First-principles data

Crystal  Symmetry  Theory  Average volume per atom [Å^3/atom]
tetragonal GeGa₂Te₄  I4̄m2  DFT-PBEsol  27